We ran DFT (r2SCAN) on wurtzite Al0.75Sc0.25N with La on 16.7% of the cation sites ((0001) film at +3% biaxial strain, one quasi-random Al28Sc12La8N48 cell) (remark: the same calculation in r2SCAN+rVV10 missed its lab check) and found that its optical dielectric constant normal to the c-axis is 5.67 and its ε∞,∥ is 5.82.
We ran DFT (r2SCAN) on antimony-doped wurtzite GaN (33.3% of cation sites) (unstressed, disorder represented by a single Ga₃₂Sb₁₆N₄₈ quasirandom cell) (remark: the same calculation in r2SCAN+rVV10 missed its lab check) and found that its optical dielectric constant normal to the c-axis is 7.88 and its ε∞,∥ is 9.00.
When wurtzite Al0.67Sc0.33N with Zn on 4.17% of the cation sites and Si on 4.17% of the cation sites (stress-free, one quasi-random Al28Sc16Si2Zn2N48 cell) is calculated with DFT (r2SCAN) (remark: the same calculation in r2SCAN+rVV10 missed its lab check), the optical dielectric constant normal to the c-axis is 5.03 and the ε∞,∥ is 5.27.
We ran DFT (PBEsol) on lutetium-doped wurtzite GaN (16.7% of cation sites) ((0001) film, +1% biaxial strain, one Ga₄₀Lu₈N₄₈ SQS) (remark: the same calculation in r2SCAN+rVV10 missed its lab check) and found that its optical dielectric constant normal to the c-axis is 6.20 and its ε∞,∥ is 6.34.